Calculations on Mg3Au2Hg (space group P4/mmm) with r²SCAN yield a formation enthalpy of -0.5 eV per atom. Calculations on Mo6Ta5Hf (space group Immm, No. 71) with r²SCAN yield a cell volume per atom of 17 Å³ per atom. With r2SCAN+rVV10, we obtain for AlNaPo2 (space group I4/mcm, No. 140) a calculated density of 6.28 g/cm³, an energy relative to competing phases of -32 meV/atom and a cohesion energy of 3.02 eV per atom. Calculations on a (121)-oriented dysprosium orthogallate surface (space group Pnma, No. 62) with r²SCAN yield a surface energy γ of 1.5 J m-2. With r2SCANh, we obtain for Ba4HfO6 (space group R-3c) a formation enthalpy of -3.1 eV per atom. With r²SCAN, we obtain for a neutral O vacancy in Ba3Sc2O5F2 (space group I4/mmm) (O-rich) a formation enthalpy of 6.9 eV. Calculations on TaCu (space group P4/nmm) with r2SCAN+rVV10 yield a shear modulus G of 42 GPa and a Young's modulus (Y) of 117 GPa. Calculations on CuErSi (space group P63/mmc, No. 194) with r²SCAN yield a formation enthalpy of -0.7 eV per atom.